| Formula | System | Functional | Remark | Result |
|---|---|---|---|---|
| crystalline W₃ZrN₄/amorphous ZrO₂ interface | - | r2SCAN | a learned potential made the glass | separated-electrode WF 4.392 eV; unrelaxed W_ad 1.820 J/m^2 |
| C in place of Si at the interface of WSi2(110) on Si(111) | 1.95×10¹⁴ per cm² | HSE06 | the contact is strongly strained; a lone dopant may differ; an idealized interface; the same calculation in r2SCAN failed its lab check | relative energy when substituting for Si in the bulk-like region of Si (main interface site = 0) 1.07 eV; ΔE (substituting for Si in Si atomic layer 3, relative to the main interface site) 0.90 eV; E_rel (substitutional, Si atomic layer 2, main interface site = 0) 0.00 eV; E_rel (Si site, WSi₂ interior, main interface site = 0) 3.09 eV |
| F-43m GaP(100) on P63mc GaN(11-20) | - | r2SCAN+rVV10 with HSE06 band edges | - | VBM of GaP relative to GaN 0.87 eV; CBM of GaP relative to GaN -0.12 eV |
| NiSi(100) film on Si(111) substrate, Ru on the Ni site at the interface | 1.3×10¹⁴ per cm² | r2SCAN | the contact is strongly strained; an idealized interface; this method failed its lab check | relative energy when substituting for Si in the bulk-like region of Si (main interface site = 0) 2.69 eV; energy on the Ni site in the first atomic layer of NiSi relative to the main interface site 0.00 eV; relative energy for Ni-site substitution in the fourth NiSi atomic layer (main interface site = 0) 0.21 eV; E_rel (Ni site, NiSi interior, main interface site = 0) 0.42 eV |
| crystalline Ti₃MoN₄/amorphous Al₂O₃ interface, with 2 O/nm² at the interface | - | r2SCAN | a learned potential made the glass | separated-electrode WF 4.651 eV; unrelaxed W_ad 2.687 J/m^2 |
| largely disordered Be₃Ir/amorphous HfO₂ interface, with 7 O/nm² at the interface | - | r2SCAN with HSE06 band edges | a learned potential made the glass; doubtful | hole barrier height 4.243 eV |
| Cs₂O(0001) covered by V₃Sb(100) | - | r2SCAN+rVV10 | this method failed a lab check: work of separation | work of separation 0.44 J/m^2 |
| Hf2Ni on ZnO(10-10) | - | r2SCAN | - | interface energy per unit area -5.01 J/m^2 |
| Ti2N on InAlAs2(001) | - | r2SCAN | - | interface energy per unit area 0.51 J/m^2 |
| junction between In₀.₂₅Al₀.₇₅As₀.₄₃₇₅Sb₀.₅₆₂₅ and In₀.₁₂₅Al₀.₃₇₅Ga₀.₅Sb on GaSb(001) | - | HSE06 + spin-orbit coupling | - | CBM of In₀.₁₂₅Al₀.₃₇₅Ga₀.₅Sb relative to In₀.₂₅Al₀.₇₅As₀.₄₃₇₅Sb₀.₅₆₂₅ 0.070 eV; VBM of In₀.₂₅Al₀.₇₅As₀.₄₃₇₅Sb₀.₅₆₂₅ relative to In₀.₁₂₅Al₀.₃₇₅Ga₀.₅Sb -0.426 eV; calculated energy gap of In₀.₂₅Al₀.₇₅As₀.₄₃₇₅Sb₀.₅₆₂₅ 1.371 eV; calculated energy gap of In₀.₁₂₅Al₀.₃₇₅Ga₀.₅Sb 1.014 eV |
| SiGe(001) with a ScGa₂ overlayer | - | r2SCAN with HSE06 band edges | this method failed its lab check | electron barrier height 0.38 eV; hole barrier height 0.65 eV |
| 3C-SiC(001) with a NiB overlayer | - | r2SCAN | - | interface energy per unit area 1.11 J/m^2 |
| rhombohedral InSe(0001)/ScVO₄(100) stack | - | r2SCAN+rVV10 with HSE06 band edges | - | VBM of InSe relative to ScVO₄ 3.34 eV; CBM of InSe relative to ScVO₄ 0.32 eV |
| junction between Ga₀.₁₈₇₅Al₀.₈₁₂₅N and AlN on In₀.₀₆₂₅Al₀.₉₃₇₅N(101̄0) | - | HSE06 + spin-orbit coupling | - | CBM of AlN relative to Ga0.1875Al0.8125N 0.314 eV; calculated energy gap of Ga0.1875Al0.8125N 5.063 eV; calculated energy gap of AlN 5.550 eV |
| R-3m PtCoO2(11-20) on Pnma SnSe(100) | - | r2SCAN+rVV10 | - | minimum distance across the interface d_min 2.29 Å; interface dipole barrier 0.66 eV |
| N in place of Si at the interface of C54-TiSi2(111) on Si(001) | 1.12×10¹⁴ per cm² | HSE06 | another sort of site lies lower; an idealized interface; the same calculation in r2SCAN failed its lab check | n-type SBH 0.59 eV; p-type SBH 0.56 eV |